1. Rb$_2$AuCl [R$\bar{3}$m, no. 166]: r²SCAN lattice constant a 4.760 Å, c-axis length 23.88 Å, theoretical density 4.290 g cm⁻³, average nearest-neighbour interatomic distance 3.359 Å